Calculated properties

Sr2PtN2 [I4/mmm]
functional: r²SCAN
ab-plane hole mass: 1.4 m0
hole eff. mass (c direction): 0.36 m0

PuNpAc2N6 [P21/c]
functional: r²SCAN
hole effective mass at 9° from the a axis: 2.5 m0
hole effective mass along [010]: 4.3 m0
hole effective mass at 9° from the normal to the ab plane: 8.6 m0

CdCa3Br8 [R-3m]
functional: r2SCAN+rVV10
ab-plane hole mass: 4.0 m0
hole eff. mass (c direction): 0.84 m0

CuScSeS [C2/m]
functional: r²SCAN
hole effective mass along [010]: 0.24 m0
effective mass of holes at an angle of 19° to [10−1]: 0.60 m0
effective mass of holes at an angle of 24° to [101]: 1.3 m0

Sc3OCl7 [P3m1]
functional: r2SCAN+rVV10
ab-plane hole mass: 2.8 m0
hole eff. mass (c direction): 22 m0

MgNiSnO9P2 [Pnma]
functional: r2SCAN+U
hole effective mass along [010]: 1.3 m0
effective mass of holes in the a direction: 10 m0
hole eff. mass (c direction): 37 m0

C7H20ClO2PSi2 [P-1]
functional: r2SCAN+rVV10
effective mass of holes at an angle of 6° to [1−10]: 2.9 m0
effective mass of holes at an angle of 8° to [101]: 17 m0
effective mass of holes at an angle of 25° to [11−1]: 47 m0

Mg5SrP4 [P-3m1]
functional: r²SCAN
ab-plane hole mass: 1.4 m0
hole eff. mass (c direction): 0.21 m0

InFeO3 [Pnma]
functional: r2SCAN+U
effective mass of holes in the a direction: 0.70 m0
hole eff. mass (c direction): 1.1 m0
hole effective mass along [010]: 30 m0

K2VO8P2 [P4bm]
functional: r2SCAN+U
ab-plane hole mass: 4.1 m0

sinnerite (Cu6As4S9)
functional: r²SCAN
m_h* (10° from b): 0.38 m0
effective hole mass along a direction tilted 15° from the normal to the b–c plane: 1.0 m0
hole effective mass at 7° from the normal to the ab plane: 2.2 m0

AmRb3F8 [I4/mmm]
functional: r²SCAN
ab-plane hole mass: 30 m0
hole eff. mass (c direction): 7.3 m0

LiHCl2 [Cm]
functional: r2SCAN+rVV10
hole effective mass at 14° from the normal to the ab plane: 0.67 m0
hole effective mass at 14° from the a axis: 3.5 m0
hole effective mass along [010]: 10 m0

RuNa3O5 [P3121]
functional: r²SCAN
ab-plane hole mass: 22 m0

NbTl2OF5 [I4mm]
functional: r2SCAN+rVV10
ab-plane hole mass: 0.72 m0
hole eff. mass (c direction): 2.1 m0

hafnium titanate [P2/c]
functional: r²SCAN
hole effective mass along [010]: 1.8 m0
m_h at 38° to [001]: 2.0 m0
effective hole mass along a direction tilted 38° from the normal to the b–c plane: 4.5 m0

NpCl2F2 [P-1]
functional: r2SCAN+rVV10
effective mass of holes at an angle of 8° to [110]: 4.2 m0
effective mass of holes at an angle of 9° to [1−10]: 6.8 m0

RaAm(CO3)2F [R-3m]
functional: r²SCAN
ab-plane hole mass: 8.7 m0

Zn(O2)Cl2 [P-1]
functional: r2SCAN+rVV10
m_h* (6° from b): 11 m0

C12H17BO4S [P-1]
functional: r2SCAN+rVV10
effective mass of holes at an angle of 18° to [1−1−1]: 14 m0
effective mass of holes at an angle of 15° to [110]: 21 m0
effective mass of holes at an angle of 17° to [1−11]: 33 m0

zinc orthoarsenate [P21/c]
functional: r²SCAN
hole effective mass along [010]: 1.4 m0
m_h at 2° to [001]: 2.3 m0
effective hole mass along a direction tilted 2° from the normal to the b–c plane: 11 m0

RbLaTe4 [P4/nbm]
functional: r2SCAN+rVV10
ab-plane hole mass: 0.33 m0
hole eff. mass (c direction): 34 m0

ThMgNa2S4 [P2/m]
functional: r²SCAN
effective mass of holes at an angle of 17° to [101]: 0.77 m0
effective mass of holes at an angle of 14° to [10−1]: 2.1 m0
hole effective mass along [010]: 7.1 m0

barium zinc orthosilicate [Cm]
functional: r²SCAN
hole effective mass along [010]: 1.2 m0
hole effective mass at 12° from the a axis: 3.9 m0
hole effective mass at 12° from the normal to the ab plane: 15 m0

FrPbBi [Imm2]
functional: r2SCAN+rVV10
hole effective mass along [010]: 0.19 m0
hole eff. mass (c direction): 2.5 m0
effective mass of holes in the a direction: 8.9 m0

Na2BrF8 [C2/m]
functional: r²SCAN
effective mass of holes at an angle of 22° to [101]: 12 m0
hole effective mass along [010]: 22 m0

K2IrCl5·H2O [Pnma]
functional: r²SCAN
hole effective mass along [010]: 4.2 m0
effective mass of holes in the a direction: 6.8 m0
hole eff. mass (c direction): 9.1 m0

C5H5BrCuN3O2 [P21/c]
functional: r2SCAN+rVV10
effective mass of holes in the a direction: 0.95 m0
hole effective mass along [010]: 5.7 m0

HfBr2Cl6 [C2/c]
functional: r2SCAN+rVV10
hole eff. mass (c direction): 2.0 m0
hole effective mass along a*: 10 m0
hole effective mass along [010]: 31 m0

strontium tin oxide [R-3]
functional: r²SCAN
ab-plane hole mass: 2.7 m0
hole eff. mass (c direction): 3.7 m0

MoErO4F [P21/c]
functional: r²SCAN
effective mass of holes at an angle of 20° to [101]: 2.1 m0
hole effective mass along [010]: 2.7 m0
effective mass of holes at an angle of 5° to [10−1]: 22 m0

SnGa4Te7 [Pmn21]
functional: r2SCAN+rVV10
hole eff. mass (c direction): 0.77 m0
effective mass of holes in the a direction: 1.0 m0
hole effective mass along [010]: 9.9 m0